We ran r²SCAN on Yb₂CCl₂ [P3̄m1] and found that its magnetic moment is 0.00 Bohr magnetons per atom. We ran r²SCAN on MgAuAl [P6̄2m] and found that its magnetic moment is 0.00 Bohr magnetons per atom. When CuMnCl₄ [C2/c] is calculated with r²SCAN, the magnetic moment is 0.00 Bohr magnetons per atom. When Cs₂BiGaBr₆ [Fm3̄m] is calculated with r²SCAN, the magnetic moment is 0.00 Bohr magnetons per atom. When Ba₃SrTa₂O₉ [P3̄m1] is calculated with r²SCAN, the magnetic moment is 0.00 Bohr magnetons per atom. When La₂Cu₉Cd₈ [R3̄m] is calculated with r²SCAN, the magnetic moment is 0.00 Bohr magnetons per atom. We ran r²SCAN on Mg2CoNi3 [P63/mmc] and found that its magnetic moment is 0.44 Bohr magnetons per atom. We ran r²SCAN on Gd₄Th₃O₁₂ [P1̄] and found that its magnetic moment is 0.00 Bohr magnetons per atom. When LuNi2Al [F-43m] is calculated with r²SCAN, the magnetic moment is 0.00 Bohr magnetons per atom. When CsPaF₆ [P3̄1c] is calculated with r²SCAN, the magnetic moment is 0.00 Bohr magnetons per atom. When Ca₂NiSn₂ [Pmmn] is calculated with r²SCAN, the magnetic moment is 0.00 Bohr magnetons per atom. When ordered K₀.₅Na₂.₅Bi [I4₁/amd] is calculated with r²SCAN+rVV10, the magnetic moment is 0.00 Bohr magnetons per atom. We ran r²SCAN+U+rVV10 on RbNiMoCl₆ [P222₁] and found that its magnetic moment is 0.00 Bohr magnetons per atom. When Ho₃Tl₂ [P4/mbm] is calculated with GGA-PBE (remark: 4f moments left out), the magnetic moment is 0.00 Bohr magnetons per atom. When Y₅NiPb₃ [P6₃/mcm] is calculated with r²SCAN, the magnetic moment is 0.00 Bohr magnetons per atom. We ran GGA-PBE on Sm₂RhCd [Fm3̄m] (remark: 4f moments left out) and found that its magnetic moment is 0.00 Bohr magnetons per atom. We ran r²SCAN+rVV10 on Mg₂PoTe [Pbam] and found that its magnetic moment is 0.00 Bohr magnetons per atom. We ran GGA-PBE on PdCl₂ [P3̄m1] and found that its magnetic moment is 0.00 Bohr magnetons per atom. When NaYZrS₄ [Imma] is calculated with r²SCAN, the magnetic moment is 0.00 Bohr magnetons per atom. When GdMg₂N₂ [P3̄m1] is calculated with r²SCAN, the magnetic moment is 1.55 Bohr magnetons per atom. We ran GGA-PBE on YCu₅S₄ [P2/c] and found that its magnetic moment is 0.00 Bohr magnetons per atom. We ran GGA-PBE on LiSrAs [P4/nmm] and found that its magnetic moment is 0.00 Bohr magnetons per atom. We ran r²SCAN+rVV10 on Rb₂CuInCl₆ [Cmcm] and found that its magnetic moment is 0.00 Bohr magnetons per atom. When WIr [Pnma] is calculated with GGA-PBE, the magnetic moment is 0.00 Bohr magnetons per atom.